First-principles data

MgTi3Co4 (space group R-3m), neutral Mg on the Co site (next to 6 Co, 3 Mg and 5 Ti), 32-atom host supercell | PBEsol | DOS near E_F (about ±0.4 eV) 0.789 states/eV per atom | spin polarisation near the Fermi level 14.86 % | M_tot per cell 6.146 Bohr magnetons | largest atomic spin magnetic moment 0.625 Bohr magnetons
ordered HfS0.75SeTe0.25 (space group P3m1), Lu-for-Hf substitution (site 2 of 4), on 1 of 12 sublattice sites | HSE06+D3(BJ) | DOS near E_F (about ±0.4 eV) 0.102 states/eV per atom
NiCu (space group P63/mmc), neutral Ni vacancy, 36-atom cell | r2SCAN+rVV10 (remark: doubtful) | DOS near E_F (about ±0.4 eV) 0.950 states/eV per atom | M_tot per cell 5.955 Bohr magnetons
D019 trinickel aluminide, neutral Ni vacancy defect, 24-atom host supercell | TM | DOS near E_F (about ±0.4 eV) 0.890 states/eV per atom | spin polarisation near the Fermi level -25.27 % | largest atomic spin magnetic moment 0.251 Bohr magnetons
La2Ag4ZnGa3 (space group P-4m2) | r2SCAN | DOS near E_F (about ±0.4 eV) 0.603 states/eV per atom
skutterudite LaPt4Ge12 | HSE06 | DOS near E_F (about ±0.4 eV) 0.398 states/eV per atom
Y12Ni6Sn (space group Im-3), neutral Sn on the Ni site, 38-atom host supercell | r2SCAN+rVV10 | DOS near E_F (about ±0.4 eV) 0.743 states/eV per atom
BaPd5Ga2 (space group Immm), Pt-for-Pd substitution (9-fold site), on 1 of 20 sublattice sites | PBEsol | DOS near E_F (about ±0.4 eV) 0.325 states/eV per atom